With DFT-r2SCAN, we obtain for NiFeMnH3 (Cmmm, orthorhombic) a volume per atom of 7 Å3/atom.
Calculations on RuCrCa2O6 (P21/c, monoclinic) with DFT-r2SCAN yield an E_f of -2.4 eV atom⁻¹.
With DFT-r2SCAN, we obtain for CaCr4Al8 (I4/mmm) a net spin moment of 0.0 Bohr magnetons per atom.
With r²SCAN+rVV10, we obtain for RbCuGeS3 (P2221) a theoretical density of 4.04 g cm⁻³, an E_compound − E_competing phases of 47 meV/atom and a cohesive energy of the solid of 3.77 eV atom⁻¹.
With DFT-r2SCAN, we obtain for IrScSi (Pnma, orthorhombic) a compression modulus of 181 GPa.
Calculations on FeO2F6 (P-1, triclinic) with r²SCAN+rVV10 yield a largest site-resolved magnetic moment of 2.28 μ_B, a magnetization of 0.11 T and a lowest energy among non-FM spin configurations, referenced to FM of -8 meV per magnetic atom.
Calculations on (NH4)2HAsO4 (P21/c) with diffusion Monte Carlo on cohesion (with LDA's fixed nodes, against r²SCAN+rVV10) yield a cohesive energy correction ΔE_coh from diffusion quantum Monte Carlo of -0.02 eV atom⁻¹.
With r²SCAN+rVV10, we obtain for LiNbO3-type ZnTiO3 (R3c) a theoretical density of 5.27 g cm⁻³, an E_compound − E_competing phases of 25 meV/atom and a cohesive energy of the solid of 5.71 eV atom⁻¹. Experimentally, ZnTiO3 (R-3) has a density of 5.16 g/cm³.
With r²SCAN+rVV10, we obtain for MnNBr (Pmmn, orthorhombic) a volume per atom of 17 Å3/atom.
Calculations on WTaCsO6 (Imma, orthorhombic) with DFT-PBE yield a net spin moment of 0.0 Bohr magnetons per atom.
With DFT-r2SCAN, we obtain for VReTcP (I-4) an E_f of -0.5 eV atom⁻¹.
With DFT-r2SCAN, we obtain for SmMgScO4 (Pnma) an E_f of -3.5 eV atom⁻¹.